Computed values

TmNaS2O8 (P2_1/m), (010) facet, 6.9 Å slab by HISS -> largest local spin magnetic moment μ_spin 1.968 μB
Bi2Fe (I4/mcm), (101) facet, 8.7 Å slab by HSE12 (remark: doubtful: the result may have an error that comes from the set-up or the analysis) -> largest local spin magnetic moment μ_spin 3.154 μB
Al4P3As (Amm2), neutral P vacancy (site 1 of 4), 32-atom cell by OFR2 -> largest local spin magnetic moment μ_spin 0.063 μB
RbCrCl3 (C2/c), (100) surface, 12.0 Å film by HSEsol (remark: not the ground state) -> largest local spin magnetic moment μ_spin 3.605 μB
Ca4N2ClI (R-3m), neutral point defect V_I, calculated in a cell of 32 atoms by B3LYP (remark: doubtful) -> largest local spin magnetic moment μ_spin 0.010 μB
NbCrSr2O6 (C2/m) by r²SCAN+rVV10 (remark: not the ground state) -> largest local spin magnetic moment μ_spin 2.482 μB
TlMoOI4 (C2), two-dimensional (2D) nanosheet, 2-layer by HISS (remark: not the ground state) -> largest local spin magnetic moment μ_spin 0.538 μB
Pt3CoZr2Si4 (P-4m2) by AM05 (remark: doubtful) -> largest local spin magnetic moment μ_spin 0.001 μB
GaCoRhFe (F-43m) by DFT-PBEsol -> largest local spin magnetic moment μ_spin 3.002 μB
ReAgF6 (R-3), Fe substituting for Re, 1 in 4 by DFT-PBEsol (remark: doubtful: two programs disagree under PBEsol) -> largest local spin magnetic moment μ_spin 3.524 μB
FeLa (R-3m), (11-20) facet, 5.9 Å slab by hybrid DFT (HSE06) (remark: doubtful: the result may owe much to the strain of another method's geometry) -> largest local spin magnetic moment μ_spin 2.496 μB
Cs2NaTiCl6 (Fm-3m), (110) surface, 10.9 Å film by hybrid DFT (HSE06) -> largest local spin magnetic moment μ_spin 0.875 μB